First-principles data

At the r2SCAN+rVV10 level, the reaction O-H* + AlMe2(OiPr) → O-AlMe2* + iPrOH (AlMe2(OiPr) = isopropoxodimethylaluminium) at a full inhibitor layer of (dimethylamino)trimethylsilane (bound by SiMe3(NMe2) + H* → SiC3H9* + C2H7N; 2.8 per nm²) on amorphous SiO₂ film surface with an areal OH density of 4.1/nm² (cell footprint 1.45 nm²) (remark: not checked against measurements; one patch of a glass that a learned potential made; the slab has a lower form) shows an E_TS relative to the separated reactants of 0.06 eV, an activation energy from the adsorbed state of 0.73 eV, an E(adsorbed products) − E(separated reactants) of -0.62 eV and an energy of the separated products relative to the separated reactants of -0.40 eV.
At the rev-vdW-DF2//r2SCAN+rVV10 level, the reaction Hf(NMe2)4 → C8H23HfN4* + H* (by C-H scission; Hf(NMe2)4 = tetrakis(dimethylamido)hafnium) at a full inhibitor layer of methanethiol (bound by MeSH → CH3S* + ½ H2; 6.3 per nm²) on bare Ru(0001) (1.57 nm² cell) (remark: not checked against measurements) shows an E_TS relative to the separated reactants of 1.51 eV, an activation energy from the adsorbed state of 2.09 eV, a shift of the transition-state energy by the inhibitor, inhibited less uninhibited surface, each at its best site of 4.34 eV and an E(adsorbed products) − E(separated reactants) of 0.82 eV.
According to rev-vdW-DF2//r2SCAN+rVV10, the reaction Si2Cl6 → Si(SiCl3)Cl2* + Cl* at a full inhibitor layer of (dimethylamino)trimethylsilane (bound by SiMe3(NMe2) → SiC5H14N* + ½ H2; 2.0 per nm²) on pristine W(110) (cell footprint 1.48 nm²) (remark: not checked against measurements; from a constrained structure, not a true saddle; the inhibitors move aside, over an unknown barrier; the top may be a constrained point on the way into the layer) has an E_TS relative to the separated reactants of 0.57 eV and a shift of the transition-state energy by the inhibitor, inhibited less uninhibited surface, each at its best site of 1.13 eV.